Calculated properties

crystal	symmetry	system	method	remark	result	experimental value
Sr$_{2}$CoAl	#160	in the Sr$_{2}$PdAl lattice	PET-OMat-S (machine-learned potential)	-	bulk elastic modulus 7 GPa	-
Mo2ZrSnS8	Amm2	-	HSE06+D3(BJ)	-	maximum site-projected spin moment 1.123 Bohr magnetons	-
Sr2PtCd	R3m	-	r2SCAN meta-GGA	-	density 5.521 g/cm³; mean nearest-neighbour distance 3.009 Å; a-axis length 4.670 Å; c lattice constant 23.06 Å; average Cd-site bond length (3 nearest neighbors) 2.696 Å	-
InSnCrCl6	P3	+1.5% shear strain between [1-100] and [11-20]	vdW-DF-cx	-	magnetic moment 0.33 Bohr magnetons per atom	-
ordered GaP$_{0.875}$Sb$_{0.125}$	#121	-	DFT (PBEsol)	-	electron band mass 0.15 m_e	-
ordered Pt$_{2}$CuSe$_{1.5}$S$_{1.5}$	#156	in the Pt$_{4}$Ag$_{2}$Se$_{3}$S$_{3}$ lattice	HSE03	doubtful	calculated minimum direct band gap 0.719 eV	-
TiW$_{7}$	#123	-	r2SCAN meta-GGA	-	a-axis length 4.481 Å; c lattice constant 6.328 Å; density 17.45 g/cm³; mean nearest-neighbour distance 2.741 Å	-
Mg$_{3}$MoN$_{3}$	#63	under biaxial strain of -0.8% in the (001) plane	r2SCAN-L	-	average volume per atom 11.3 Å^3/atom	-
BaZrTiO$_{5}$	#15	-	DFT (PBEsol)	-	strong-absorption onset (α = 10 μm⁻¹) 4.149 eV; reflectance (589 nm) 14.55 %; refractive index n (λ = 589 nm) 2.234; extinction coefficient at 589 nm 0.000; refractive index n (λ = 193 nm) 2.324; extinction coefficient at 193 nm 1.333	-
alpha-cristobalite SiO$_{2}$	#92	-	HSE06 hybrid DFT	-	calculated VBM–CBM gap 7.37 eV	SiO2 (phase not stated): band gap = 9.0 eV (indirect)
Co$_{3}$Zn$_{2}$Pb	#164	-	r2SCAN meta-GGA	-	electronic DOS in a window of about ±0.2 eV centered on the Fermi energy 0.449 states/eV per atom	-
Au$_{7}$Pb	#225	-	HSE06 hybrid DFT	without LO-TO splitting	maximum zone-center phonon frequency (no LO-TO splitting) 131 1/cm	-
Li$_{2}$HgGeS$_{3}$Se	#1	ordered P1 structure with 50% unlike-atom pairs	DFT (PBEsol)	-	ΔE$_{f}$ -0.72 eV atom⁻¹	-
AgZnTaO$_{4}$	#82	-	r2SCAN meta-GGA	-	average volume per atom 16.6 Å^3/atom	-
FeCo$_{9}$Pt$_{2}$	#156	-	EAM (force field)	-	arithmetic mean of the Voigt and Reuss shear moduli 55.52 GPa; Young's modulus E in the Hill approximation 151.7 GPa; stiffness matrix element C11 248.3 GPa; stiffness matrix element C12 169.6 GPa; stiffness matrix element C13 135.7 GPa; stiffness matrix element C33 331.3 GPa	-
ordered Hf$_{0.25}$Zr$_{0.5}$Ti$_{0.25}$N	#25	-	HSEsol	doubtful: it includes the strain energy of another functional's geometry	energy relative to the Pmmm ordering -9.577 meV per atom	-
HfSiSe	P4/nmm	-1% biaxial strain in the (100) plane	DFT (PBEsol)	-	lowest optical phonon frequency at Γ (imaginary shown as negative) 96.56 1/cm	-
Sr5MoCr4O15	P1	-	r2SCAN meta-GGA	-	maximum site-projected spin moment 2.660 Bohr magnetons	-
ordered GaSb$_{0.5}$P$_{0.5}$	#26	-	DFT (PBEsol)	-	v$_{t}$ (polycrystal) 2.783 km s⁻¹; Debye temperature derived from elastic moduli 319.0 K	-
Co$_{2}$AlSn	#139	-	PET-OMat-S (machine-learned potential)	-	v$_{t}$ (polycrystal) 2.621 km s⁻¹; Debye temperature derived from elastic moduli 366.1 K	-
Co$_{2}$Sn$_{3}$Pb	#42	-	r2SCAN meta-GGA	-	Debye temperature derived from elastic moduli 285.7 K	-
ordered BaSn$_{0.5}$Ge$_{0.5}$O$_{3}$	#123	-	MACE-MPA-0 (machine-learned potential)	-	ΔE$_{f}$ -2.26 eV atom⁻¹	-
InB3SbAs3	P1	-	HSE06 hybrid DFT	-	calculated VBM–CBM gap 0.38 eV	-
Al$_{3}$SbSeS$_{2}$	#8	-	r2SCAN+rVV10	-	average volume per atom 21.8 Å^3/atom	-